When a TaAlO4(001) slab (P2/c) (4.9 Å film) is calculated with DFT-PBEsol, the electron affinity χ is 4.13 eV. We ran DFT (LDA) on a freestanding sheet of SiMoN2H4 (Amm2) (1 layer) and found that its electron affinity χ is 4.77 eV. When a freestanding sheet of Bi3SbTe6 (Cm) (2 layers) is calculated with HSE06+D3(BJ), the electron affinity χ is 4.34 eV. When the (0001) surface of α-quartz SiO2 (P3221) (7.3 Å film) is calculated with HSE06@PBE, the electron affinity χ is 4.32 eV. Experimentally, SiO2 (amorphous) has an electron affinity of 0.9 eV (298 K). We ran DFT (r2SCAN) on the (11-20) surface of Mg5S4Se (R3m) (6.0 Å film) and found that its electron affinity χ is 2.75 eV. We ran RPBE+D3 on a freestanding sheet of As2Se3 (C2/m) (1 layer) and found that its electron affinity χ is 4.22 eV. When the (001) surface of HfTiO4 (P2/c) (5.0 Å film) is calculated with DFT-PBEsol, the electron affinity χ is 3.24 eV. When the (100) surface of ZrO2 (P42/nmc) (3.6 Å film) is calculated with DFT (r2SCAN), the electron affinity χ is 2.39 eV. When ZrO2 (phase not stated) is measured, the electron affinity is 2.4 eV. When a GaAs(110) slab (16.3 Å film) is calculated with PBE+D3(BJ), the electron affinity χ is 4.06 eV. When it is measured, the electron affinity is 4.07 eV (single crystal, (110) face, photoelectric threshold minus gap). We ran DFT (r2SCAN) on a freestanding sheet of Hf2ZrS6 and found that its electron affinity χ is 5.19 eV. We ran HSE06@PBE on a Zn2SrN2(11-20) slab (P-3m1) (3.6 Å film) and found that its electron affinity χ is 2.51 eV. When a freestanding sheet of 2H-WSSe (P6_3mc) (1 layer) is calculated with DFT-PBE (remark: doubtful), the electron affinity χ is 3.94 eV.